Computed values

compound	space group	case	theory	result
ordered In0.75Ga0.25Te	No. 47	-	PBEsol	electronic density of states near the Fermi level (within about 0.2 eV) 0.444 states/eV per atom
MnFe3S4	No. 111	-	AM05	electronic density of states near the Fermi level (within about 0.2 eV) 0.756 states/eV per atom; DOS spin polarization near E_F -22.42 %; highest spin magnetic moment among all atomic sites 1.111 Bohr magnetons
Ni3O4	No. 65	+3% biaxial strain in the (001) plane	MS-PBEl	electronic density of states near the Fermi level (within about 0.2 eV) 0.741 states/eV per atom
Hf3Sn	No. 223	-	PBEsol	electronic density of states near the Fermi level (within about 0.2 eV) 1.210 states/eV per atom; shear modulus (VRH average) 42.51 GPa; aggregate Young's modulus Y (VRH) 114.1 GPa; C11 234.0 GPa; C12 63.20 GPa; C44 25.57 GPa
Sr2Au3AlSi4	No. 115	-	WC	electronic density of states near the Fermi level (within about 0.2 eV) 0.289 states/eV per atom
Co2LiSi	Fm-3m	-	PBEsol+SOC	electronic density of states near the Fermi level (within about 0.2 eV) 0.602 states/eV per atom
PtZn8	I4/mmm	-	optPBE-vdW	electronic density of states near the Fermi level (within about 0.2 eV) 0.308 states/eV per atom
Ta3Ni4	No. 139	-	LDA	electronic density of states near the Fermi level (within about 0.2 eV) 0.520 states/eV per atom